Computed values

formula	symmetry	method	result
C₁₂H₁₇NS	P2₁	r2SCAN + spin-orbit coupling	VB spin splitting 0.00 meV; conduction-band spin splitting 0.00 meV
Ti2Ni3Al	P4/mmm	DFT (r2SCAN)	optical dielectric constant (real part, 633 nm) 6.2; imaginary part of the dielectric function at 633 nm 9.4
La4Ir2Pd	C2/m	DFT (r2SCAN)	electron occupation of the 4d subshell per palladium atom 9.3; Pd 4d-band center vs. EF (occupied states) -3.37 eV
FeBrO₂	P2/c	r2SCAN+U	maximum spin moment within an atomic sphere 4.00 μ_B
Na₂PaSe₃	C2/m	r2SCAN+rVV10	Pa-projected spin moment magnitude from a calculation with spin-orbit coupling 0.89 μ_B
LaPd4Cu2Al	R-3m	DFT (r2SCAN)	Im ε_inter at ħω = 0.5 eV 73; Im ε_inter at ħω = 0.75 eV 54; Im ε_inter at ħω = 1 eV 42; Im ε_inter at ħω = 1.25 eV 30; Im ε_inter at ħω = 1.5 eV 23; Im ε_inter at ħω = 2 eV 13
MnPd3Pt3	R-3	DFT (r2SCAN)	incompressibility 204 GPa
PmCoH6	R-3m	DFT (r2SCAN)	mean atomic volume 7.8 Å3/atom